Simulation summary

MS-PBEl predicts that B1 Cu1 Ti1 in P-3m1 ((0001)-plane biaxial strain: +1.5%) (remark: doubtful: the average over energy may be far from the value at the Fermi level itself, and can even change the other way) has an electronic DOS in a window of about ±0.2 eV centered on the Fermi energy of 0.418 states/eV per atom.

r2SCAN+D4 gives Mg3Bi2S2Cl8 in C2/m a V/N of 24.4 Å³ per atom.

PBEsol predicts that Bi4 P3 Se1 in Pm has a formation energy from the elements of 0.00 eV/atom.

PBEsol gives Mn1 Ni1 Ta2 in P4/mmm an electronic DOS in a window of about ±0.2 eV centered on the Fermi energy of 0.927 states/eV per atom and an avg. Fermi velocity v_F of 3.242 10⁵ m/s.